First-principles data

| Compound | Symmetry | Case | Functional | Defect formation enthalpy ΔH$_{f}$ [eV] |
|---|---|---|---|---|
| BaSr2Nb6F20 | Cc | neutral Nb vacancy, Nb-rich | DFT-r2SCAN | 1.68 |
| rhombohedral Na$_{2}$Ba$_{2}$HgPo$_{2}$Te | R$\bar{3}$m | V$_{\mathrm{Te}}^{0}$, Te-rich | r²SCAN+rVV10 | 4.70 |
| monoclinic ordered CuGaTe$_{1.5}$S$_{0.5}$ | C2 | V$_{\mathrm{Te}}^{0}$, Te-rich | r²SCAN+rVV10 | 2.61 |
| rhombohedral magnesium aluminum oxide MgAl$_{10}$O$_{16}$ | R3m | V$_{\mathrm{O}}^{0}$, O-rich | DFT-r2SCAN | 7.06 |
| monoclinic niobium germanide Nb$_{49}$Ge$_{23}$ | Pm | V$_{\mathrm{Nb}}^{0}$, Nb-rich | DFT-r2SCAN | -0.19 |
| monoclinic Sb$_{3}$AsTe$_{6}$ | P2$_{1}$/m | V$_{\mathrm{Te}}^{0}$, Te-rich | r²SCAN+rVV10 | 1.11 |
| cubic Mg$_{2}$GeO$_{4}$ | Fd$\bar{3}$m | V$_{\mathrm{O}}^{0}$, O-rich | DFT-r2SCAN | 5.00 |
| tetragonal intermetallic Zr$_{3}$Ag$_{2}$Al | P4/mmm | V$_{\mathrm{Al}}^{0}$, Al-rich | DFT-r2SCAN | 3.15 |
| tetragonal copper aluminum tin phosphide CuAlSn$_{2}$P$_{4}$ | I$\bar{4}$ | V$_{\mathrm{Cu}}^{0}$, Cu-rich | DFT-r2SCAN | 1.60 |
| PbBi2S4 | R-3m | neutral Bi vacancy, Bi-rich | r²SCAN+rVV10 | 3.15 |
| trigonal yttrium hafnium nitride YHf$_{2}$N$_{3}$ | P$\bar{3}$m1 | V$_{\mathrm{N}}^{0}$, N-rich | DFT-r2SCAN | 3.82 |
| tetragonal barium lanthanum sulfide Ba$_{4}$LaS$_{5}$ | I4/m | V$_{\mathrm{S}}^{0}$, S-rich | r²SCAN+rVV10 | 5.37 |